{"formula": "the reaction cyclo[CH2CHCHCH2CHCHCHCH]* → cyclo[CH2CHCHCHCHCHCHCH]* + H* on Rh(100)", "xc": "rev-vdW-DF2", "remark": "not checked against measurements", "reaction energy for separately adsorbed reactants and products [eV]": -0.48}
{"formula": "(-111) facet of HfF4", "case": "ligand transfer F* + Hacac → acac* + HF, which hands acac to a top Hf atom (originally bonded to 6 F), 1.78 nm² slab cell", "xc": "HSE06-D3(BJ)//r2SCAN+rVV10", "remark": "not checked against measurements", "adsorption energy E_ads prior to reaction, with negative values for exothermic adsorption [eV]": -1.59, "energy change of reaction, separated reactants to products after desorption [eV]": -0.90, "energy of reaction from the isolated reactants to the adsorbed products, without desorption [eV]": -1.25, "ΔE_des of the gaseous product [eV]": 0.35}
{"formula": "elementary step SiH3SiH2SiH2* → SiH3SiH2* + SiH2* over Mo/Si-terminated MoSi2(110) (tetragonal phase)", "xc": "rev-vdW-DF2", "remark": "this method missed its lab check; a bond is so stretched that an adsorbate may be little more than its pieces", "activation energy from the adsorbed reactant [eV]": 0.45}
{"formula": "4H-carborundum", "case": "magnesium–silicon complex (Mg_Si–Si_C), at the hexagonal Si site and the quasi-cubic C site, total magnetic moment 1 μB (charge +1) and 0 μB (charge 0), metastable state of charge 0", "xc": "r²SCAN", "remark": "it has rearranged away from the named sites; one charge is never the lowest (negative U); such values missed their lab check", "Franck–Condon shift dFC in charge state +1, from the geometry of charge state 0 [eV]": 0.38, "Huang–Rhys factor for lattice relaxation after the charge-state change 0 → +1, evaluated in charge state +1": 15, "effective phonon energy ħΩ in charge state +1, along the +1/0 configuration coordinate [meV]": 20, "Franck–Condon shift dFC in charge state 0, from the geometry of charge state +1 [eV]": 0.62, "Huang–Rhys factor for lattice relaxation after the charge-state change +1 → 0, evaluated in charge state 0": 25, "effective phonon energy ħΩ in charge state 0, along the +1/0 configuration coordinate [meV]": 22}
{"formula": "cubic indium monophosphide", "sg": "No. 216", "case": "vacancy–hydrogen complex (V_P–H_i), charge +1, spin 1/2, about Cs symmetry, nucleus: P with 4 In at 2.55 to 2.56 Å, 6.46 Å from the atom with the most spin, mean of 2 alike", "xc": "PBEsol on HSE06 geometries", "remark": "this charge is never the stable one; the isotropic part lacks core polarization; in a test radical the isotropic part was over 25% off the all-electron value", "isotropic component of the phosphorus-31 hyperfine tensor [MHz]": 49.9, "³¹P anisotropic hyperfine coupling constant b (A∥ = a + 2b) [MHz]": 5.15}
{"formula": "PF3 adsorbed on Ni/Si-terminated NiSi(010) (axes b < a < c)", "xc": "detailed balance with unit sticking on rev-vdW-DF2", "remark": "this method missed its lab check on binding energies", "desorption rate constant at 200 °C, log10(k/s⁻¹)": 6.2, "desorption rate constant at 300 °C, log10(k/s⁻¹)": 7.9, "desorption rate constant at 400 °C, log10(k/s⁻¹)": 9.1}
{"formula": "(10-10) facet of LaCl3", "case": "reaction La(NH2)* + 2 Cl* → La vacancy + LaCl2(NH2)(g) at a top La atom (originally bonded to 8 Cl), 1.96 nm² slab cell", "xc": "HSE06-D3(BJ)//r2SCAN+rVV10", "remark": "not checked against measurements", "energy change on desorption of the etch product [eV]": 5.19}
{"formula": "the aqueous cleavage of the Si-O bond of Si-OH at a bridgehead of the cage Si(OSiH2O)3SiH (a cluster model of SiO2) by OH⁻", "case": "3 further explicit waters, etchant at 1 mol/L, associative path", "xc": "r2SCAN-D4/SMD//B3LYP-D4", "remark": "this method missed its lab check", "Gibbs free energy barrier at 25 °C (largest rise from the reactants or any preceding minimum) [kJ mol⁻¹]": 65.7, "base-10 logarithm of the per-bond Eyring rate in s⁻¹ at 25 °C and an etchant concentration of 1 mol L⁻¹": 1.3}